First-principles data

According to GGA-PBEsol, BaPbSe₂ (space group P6₃/mmc) has a hole effective mass (harmonic mean over directions) of 0.464 m0, a G_Hill of 22.54 GPa, an aggregate Young's modulus Y (VRH) of 58.04 GPa, a single-crystal elastic constant C11 of 64.82 GPa and a single-crystal elastic constant C12 of 31.93 GPa. At the GGA-PBEsol level, HfO₈Si₂Sn (space group Cmm2) shows a hole effective mass (harmonic mean over directions) of 1.796 m0, a G_Hill of 130.8 GPa, an aggregate Young's modulus Y (VRH) of 330.7 GPa, a Poisson's ratio (Voigt–Reuss–Hill average) of 0.264 and a longitudinal sound velocity v_l (polycrystalline) of 7.819 km s⁻¹. According to r2SCAN+rVV10, Br₆KPbTl (space group P312) (remark: doubtful) has a hole effective mass (harmonic mean over directions) of 2.600 m0. At the HSE12s level, ordered Na₀.₇₅Li₀.₂₅CuS (space group C2/m) shows a hole effective mass (harmonic mean over directions) of 0.370 m0, a frequency of the highest optical mode at Γ in the computed cell of 334.0 1/cm and a NaCuS–LiCuS mixing energy (P63/mmc endmembers as reference) of 7.881 meV atom⁻¹.